Computed values

1. Ti(CH3CH(CH3)O)3 adsorbed on Si-terminated C54-TiSi2(111): rev-vdW-DF2 q<sub>Bader</sub>(ads) -0.05 e, adsorption-induced work function shift Δφ for a surface area of 1.82 nm² per adsorbate -0.83 eV, highest-frequency harmonic mode of the adsorbate 3024 cm-1
2. Mg_i in amorphous MgSiO<sub>3</sub>, charge +2, Fermi level at the gap centre, ⟨lowest-energy site⟩ averaged over the simulation cells: r2SCAN meta-GGA (remark: not checked against measurements; a learned potential made the glass; the glass settled further in some cells) E<sub>sol</sub> (ref. bulk Mg) -2.31 eV, solution energy relative to a free magnesium atom -4.02 eV
3. aqueous [FeBr(H2O)5]²⁺, octahedral, sextet: ωB97M-V/SMD//B3LYP-D4 with no outer waters WBO(Fe–Br) 0.69, Fe–O<sub>w</sub> Wiberg bond index (min) 0.18, Fe–H₂O Wiberg bond order (highest value) 0.24
4. gaseous Se(SH)⁺, triplet, cation of: (sulfanyl)selenium: ωB97X-D3(BJ) (remark: a ground state's spin is unsure) zero-point vibrational energy 0.244 eV
5. clean TiN(100), reaction Ru(tmm)(CO)3 → Ru(tmm)(CO)2* + CO* (Ru(tmm)(CO)3 = tricarbonyl(trimethylenemethane)ruthenium) at a full inhibitor layer of benzenethiol (bound by PhSH → C6H5S* + ½ H2; 2.8 per nm²), less one molecule per cell,, simulation cell cross-section 1.78 nm²: r2SCAN+rVV10 (remark: not checked against measurements; a spectator ligand has slipped on or left its metal; an unconfirmed saddle; its electronic state is in doubt) ΔE‡ (from the adsorbed state) 1.52 eV
6. bare RuAl(110), surface Al atom (bonded to 6 Ru and 4 Al, and to 2 C and Ru of the adsorbate; 0.1 Å below the adsorbate-free surface's top heavy atom) beside reacted tricarbonyl(2,3-dimethylbutadiene)ruthenium (split into C8H10O2Ru (on Al and Ru) and CO (on Ru)), coverage 1.00 per nm²: RPBE ΔSCF on r2SCAN+rVV10 geometries (remark: its lab check passed, but had no case like this; its calibration, in a metal, may not carry over; other products may be lower) Al 2p3/2 XPS peak position on a Fermi-referenced binding-energy scale calibrated with one measured line 72.32 eV
7. gas-phase reaction Hf(CH3O)(MeCp)2(CH3) + cyclo[NHSiH2NHSiH2] → Hf(cyclo[NSiH2NHSiH2])(CH3O)(MeCp)(CH3) + MeCpH, second reactant: a molecular model of a silazane ring of two Si; surface modeled: silicon nitride; MeCpH: 1-methylcyclopentadiene: ωB97X-D3(BJ) (remark: a structure keeps a stray imaginary mode) S(products) − S(reactants) at 298 K and 1 bar 40.2 J/(mol K), ZPE correction to ΔH<sub>rxn</sub> -6.4 kJ mol⁻¹
8. gas-phase reaction Si(NMe2)3(O2CH) → SiH(NMe2)3 + CO2: CCSD(T)//PBE0-D3(BJ) (remark: not checked against measurements) enthalpy of reaction at 298 K 92.3 kJ mol⁻¹
9. nitrogen dangling bond (two silicon neighbors) with added hydrogen close to the interface between Si<sub>3</sub>N<sub>4</sub> and (001) silicon, distance from interface 2 into the amorphous Si<sub>3</sub>N<sub>4</sub>: 4.2 Å: HSE06 hybrid DFT (remark: one site in one model; a lower structure may be missing; not checked against measurements) energy released on binding a free H atom, with the defect in charge state 0 both before and after 4.98 eV, E<sub>bind</sub> (isolated H atom reference, E<sub>F</sub> = E<sub>VBM</sub>(Si), > 0 if bound) 4.48 eV, binding energy relative to an isolated H atom with the Fermi level at Si midgap (positive = bound) 3.92 eV, E<sub>b</sub> vs. free H atom (E<sub>F</sub> = E<sub>C</sub> of Si, positive if bound) 3.36 eV
10. the gas-phase ion-pair formation e⁻ + InFI → InI⁺ + F⁻ + e⁻: CCSD(T)//ωB97X-D3(BJ) (remark: not checked against measurements) E<sub>th</sub> (thermochemical, 0 K) 8.29 eV
11. hydroxylated α-Al2O3(0001), with 15.3 bridging OH per nm², Si atom (in C3H7Cl2Si; bonded to C and 2 Cl, and to O of the surface) of the adsorbed product of the step O-H* + Si(nPr)Cl3 → O-Si(nPr)Cl2* + HCl, coverage 0.73 per nm²: r2SCAN ΔSCF on r2SCAN+rVV10 geometries (remark: its lab check passed, but had no case like this; the product may have lower forms) Si 2p3/2 XPS peak position on a binding-energy scale zeroed at the adsorbate-free surface's vacuum level and calibrated with one measured line 106.57 eV
12. the gas-phase dissociative ionization e⁻ + SnMe3(NC4H8) → SnMe3 + NC4H8⁺ (rearranged) + 2 e⁻, ligand: pyrrolidino: PBE0-D3(BJ)//ωB97X-D3(BJ) (remark: not checked against measurements) E<sub>th</sub> (thermochemical, 0 K) 7.83 eV
13. aqueous cleavage of the Si-Si bond of SiH(OSiH3)(SiH3)-SiH3 (a cluster model of silicon's native oxide) by water, in neat water with 3 additional explicit waters, associative route: PBE0-D3(BJ)/SMD//B3LYP-D4 (remark: this method missed its lab check; in ωB97M-V/SMD it lies below a neighboring minimum, so is no barrier from that side) relative Gibbs energy of TS2 (hydrogen transfer, 25 °C, separated reactants as zero) 81.6 kJ mol⁻¹
14. distorted cubic TaN(100) without adsorbates, surface Ta atom (bonded to 5 N, and to Cl of the adsorbate; 0.7 Å below the adsorbate-free surface's top heavy atom) beside intact adsorbed SiMe3Cl, coverage 0.65 × 10¹⁴ cm⁻²: PBEsol ΔSCF on r2SCAN+rVV10 geometries (remark: its lab check passed, but had no case like this; the thin slab distorts; the surface is metastable, as it has a lower form; the slab is probably too thin, so it may be 0.4 eV off; at best metastable, as a reacted form is lower) XPS chemical shift of Ta 4f7/2 from the substrate component -0.07 eV
15. the reaction MoF6* + AlH2* → MoF5* + AlH2F* on Mo(110): harmonic transition-state theory on rev-vdW-DF2 (remark: this method missed its lab check on barriers; an adsorbed state has a lower form, perhaps behind a barrier; a lower path, on which other bonds change too, may exist; only an estimate, as no saddle converged) log10 of the forward rate coefficient in s⁻¹ per surface site at 200 °C, for unit coverages of the reactants 9.7, log10 of the forward rate coefficient in s⁻¹ per surface site at 300 °C, for unit coverages of the reactants 10.1, log10 of the forward rate coefficient in s⁻¹ per surface site at 400 °C, for unit coverages of the reactants 10.3
16. splitting of a free SiHClI molecule into neutral SiHCl and I fragments: ωB97M-V//ωB97X-D3(BJ) (remark: not checked against measurements) bond strength (BDE, 0 K) 1.71 eV